First-principles data

DFT (PBEsol) gives Ti6CN5 (P2/m, monoclinic) a density of states within about 0.4 eV of the Fermi level of 0.373 states/eV per atom.
DFT (r2SCAN) gives Ca2CdGe (Fmmm) a density of states within about 0.4 eV of the Fermi level of 0.345 states/eV per atom.
RPBE gives Si7C (R3, rhombohedral) a density of states within about 0.4 eV of the Fermi level of 0.134 states/eV per atom.
revPBE+D3(BJ) gives Al2AuInP4 (Pmm2, orthorhombic) a density of states within about 0.4 eV of the Fermi level of 0.356 states/eV per atom.
AM05 gives ThCr2Si2-type Co2LaP2 (I4/mmm, tetragonal) a density of states within about 0.4 eV of the Fermi level of 0.864 states/eV per atom.
DFT (PBEsol) predicts that Sn-site Ga (Ga_Sn) (site 3 of 3) in ordered Ge0.625Sn0.375 (Pm, monoclinic) (16.7% Ga) has a density of states within about 0.4 eV of the Fermi level of 0.158 states/eV per atom.
DFT (PBE) predicts that 1T-NiTe2 has a density of states within about 0.4 eV of the Fermi level of 0.519 states/eV per atom.
r2SCAN+rVV10 predicts that RhPtTe4 (C2/m, monoclinic) has a density of states within about 0.4 eV of the Fermi level of 0.275 states/eV per atom.
DFT (LDA) predicts that VMo3S8 (P-6m2, hexagonal) has a density of states within about 0.4 eV of the Fermi level of 0.208 states/eV per atom, a spin polarisation near the Fermi level of -2.60 % and a largest spin moment on one atom of 0.115 μB.
r2SCAN+rVV10 gives a neutral Mo-on-Al antisite (next to 10 Al and 2 Mo) in MoAl5 (R-3c) (48-atom cell) a density of states within about 0.4 eV of the Fermi level of 0.276 states/eV per atom.
DFT (LDA) predicts that a neutral Ti vacancy defect (Vac_Ti) (next to 3 C and 3 N) in Ti2Hf2CN3 (R3m, rhombohedral) (32-atom cell) has a density of states within about 0.4 eV of the Fermi level of 0.300 states/eV per atom.
DFT (r2SCAN) gives In-site Fe (Fe_In) (site 2 of 5) in In5N2As3 (Cm, monoclinic) (1 in 15) a density of states within about 0.4 eV of the Fermi level of 0.180 states/eV per atom, a spin polarisation near the Fermi level of -23.53 %, a net spin moment of the cell of 4.473 μB and a largest spin moment on one atom of 3.484 μB.
DFT (LDA) predicts that Br-site Se (Se_Br) in cubic OsK2Br6 (1 in 24) (remark: doubtful: the result may have an error that comes from the set-up or the analysis) has a density of states within about 0.4 eV of the Fermi level of 0.524 states/eV per atom.
PBE+D3(BJ) predicts that Se-site Bi (Bi_Se) in SnZrS2Se2 (P2/m, monoclinic) (1 in 8) has a density of states within about 0.4 eV of the Fermi level of 0.248 states/eV per atom.
DFT (PBEsol) gives MoNb2TiN4 (P2/m, monoclinic) a density of states within about 0.4 eV of the Fermi level of 0.332 states/eV per atom.
DFT (PBE) predicts that MoNbTi2Si8 (C222, orthorhombic) has a density of states within about 0.4 eV of the Fermi level of 0.348 states/eV per atom and an energy of mixing from TiMoSi4 and TiNbSi4 in the F222 structure of 3.040 meV/atom.